Simulation summary

Task: estimate the transition-state theory on HSE06-D3(BJ)//r²SCAN+rVV10 result for the reaction O-H* + Ru(cymene)(chd) → O-Ru(cymene)(chd·H)* (Ru(cymene)(chd) = (1,3-cyclohexadiene)(p-cymene)ruthenium) at a full inhibitor layer of bis(dimethylamino)dimethylsilane (bound by SiMe2(NMe2)2 + H* → SiC4H12N* + C2H7N; 0.7 per nm²) on methylated amorphous SiO2 as a model for SiOCH, with 2.8 Si–CH3 nm⁻² and 1.4 OH nm⁻² (surface cell area 1.45 nm², p = 10 Pa) (remark: not checked against measurements; from a constrained structure, not a true saddle; one patch of a glass that a learned potential made; the product can fall back, so it assumes a further step that takes 1 s; the slab may have a lower form; with estimated vibrations).
Answer: log10 of the net rate per site in s⁻¹, ignoring competing reactions (150 °C) -17.4, log10 of the net rate per site in s⁻¹, ignoring competing reactions (250 °C) -14.7 and log10 of the net rate per site in s⁻¹, ignoring competing reactions (350 °C) -14.1

Task: estimate the transition-state theory on ωB97M-V//r²SCAN+rVV10 result for the reaction N-H* + Ru(chd)(CO)3 → N-Ru(CO)3(chd·H)* (Ru(chd)(CO)3 = tricarbonyl(1,3-cyclohexadiene)ruthenium) on amorphous Si3N4 film surface with NH2 and NH site densities of 4.3 and 4.3 nm⁻², respectively (surface cell area 1.16 nm², p = 10 Pa) (remark: r2SCAN+rVV10 missed its lab check on sticking probabilities; a lower path may exist; its edge-sharing tetrahedra may be unusually reactive; one patch of a glass that a learned potential made; the product can fall back, so it assumes a further step that takes 1 s; the slab has a lower form; with estimated vibrations).
Answer: log10 of the net rate per site in s⁻¹, ignoring competing reactions (150 °C) -20.8, log10 of the net rate per site in s⁻¹, ignoring competing reactions (250 °C) -19.1, log10 of the net rate per site in s⁻¹, ignoring competing reactions (350 °C) -18.2 and log10 of the net rate per site in s⁻¹, ignoring competing reactions (450 °C) -17.6